Simulation summary

r2SCAN on HSE06 geometries run on wurtzite GaN, Mo_i, charge +2, spin 1, about Cs symmetry, nucleus: N with 4 Ga at 1.99 to 2.06 Å and 1 Mo at 2.25 Å, 2.25 Å from the atom with the most spin, mean of 2 alike (remark: in a test radical the isotropic part was over 25% off the all-electron value) finished: ¹⁴N isotropic hyperfine coupling constant = 3.36 MHz, dipolar hyperfine coupling T of ¹⁴N (A∥ = A_iso + 2T) = 1.29 MHz
r2SCAN on HSE06 geometries run on h-BN (P63/mmc), C on B's site next to C on B's site, at the measured lattice, charge +1, spin 1/2, about C2v symmetry, nucleus: N with 2 C at 1.39 Å and 1 B at 1.52 Å, 1.39 Å from the atom with the most spin (remark: in a test radical the isotropic part was over 25% off the all-electron value) finished: ¹⁴N isotropic hyperfine coupling constant = -11.5 MHz, dipolar hyperfine coupling T of ¹⁴N (A∥ = A_iso + 2T) = -2.85 MHz
hybrid DFT (HSE06) run on wurtzite AlN (P63mc), Zn on Al's site next to Zr on Al's site, charge +1, spin 1/2, about Cs symmetry, nucleus: N with 4 Al at 1.89 Å, 2.92 Å from the atom with the most spin, mean of 2 alike finished: ¹⁴N isotropic hyperfine coupling constant = 2.63 MHz, dipolar hyperfine coupling T of ¹⁴N (A∥ = A_iso + 2T) = 2.60 MHz, ¹⁴N quadrupole coupling constant e²qQ/h = 0.29 MHz, electric field gradient asymmetry parameter = 0.22, local spin population from Voronoi analysis = 0.046 electrons, s contribution to the site's PAW-sphere spin magnetisation = 0.002 electrons
DD-PBE0 on HSE06 geometries run on Si2N2O (Cmc21, No. 36), Al_Si–Al_Si center, charge +1, spin 3/2, about C1 symmetry, nucleus: N with 2 Si at 1.77 Å and 1 Al at 1.90 Å, 2.88 Å from the atom with the most spin finished: ¹⁴N isotropic hyperfine coupling constant = 8.86 MHz, dipolar hyperfine coupling T of ¹⁴N (A∥ = A_iso + 2T) = 12.8 MHz, ¹⁴N quadrupole coupling constant e²qQ/h = 4.97 MHz, local spin population from Voronoi analysis = 0.820 electrons
DD-PBE0 on HSE06 geometries run on beta-Si3N4 (P63/m), Os on Si's site, charge +2, spin 1, about Cs symmetry, nucleus: N with 2 Si at 1.76 to 1.79 Å and 1 Os at 1.86 Å, 1.86 Å from the atom with the most spin, mean of 2 alike (remark: the ground state is unsure) finished: ¹⁴N isotropic hyperfine coupling constant = 2.11 MHz, dipolar hyperfine coupling T of ¹⁴N (A∥ = A_iso + 2T) = 4.85 MHz, local spin population from Voronoi analysis = 0.214 electrons
DD-PBE0 on HSE06 geometries run on m-ZrO2, N_O–F_i center, charge -1, spin 1/2, on the O site with 3 Zr at a mean 2.09 Å, about C1 symmetry, nucleus: N with 3 Zr at 2.12 to 2.18 Å and 1 F at 2.16 Å, part of the defect and with the most spin (remark: this charge is never the stable one) finished: ¹⁴N isotropic hyperfine coupling constant = 24.3 MHz, dipolar hyperfine coupling T of ¹⁴N (A∥ = A_iso + 2T) = 37.0 MHz, ¹⁴N quadrupole coupling constant e²qQ/h = 5.28 MHz, local spin population from Voronoi analysis = 0.791 electrons
r2SCAN on HSE06 geometries run on HfSiO4 (I41/amd, No. 141), Al_Si–N_O center, charge +1, spin 1/2, about C1 symmetry, nucleus: N with 1 O at 1.43 Å, 1 Al at 1.94 Å and 1 Hf at 2.15 Å, part of the defect and with the most spin (remark: this charge is never the stable one; in a test radical the isotropic part was over 25% off the all-electron value) finished: ¹⁴N isotropic hyperfine coupling constant = 64.2 MHz, dipolar hyperfine coupling T of ¹⁴N (A∥ = A_iso + 2T) = 43.5 MHz